Calculated properties

SrSbBr [Fdd2, no. 43] by SevenNet-0 (machine-learned potential) → volume per atom 36.2 Å^3/atom
SiGeO₄ [I4₁md, no. 109], (1 1 0) facet, film thickness 8.6 Å by PBE → electron affinity χ 5.66 eV
CoPd [Fd3̄m, no. 227], (0 0 1) facet, film thickness 3.8 Å by PBE → mean nearest-neighbor separation 2.444 angstrom, slab thickness between the outermost nuclei 2.014 angstrom, minimum nearest-neighbour distance 2.320 angstrom
BaCaTi₂O₆ [Pmm2, no. 25], Pb_{Ca} defect, 1-in-4 replacement by rev-vdW-DF2 (remark: doubtful: it includes the strain energy of another functional's geometry) → substitution energy 4.21 eV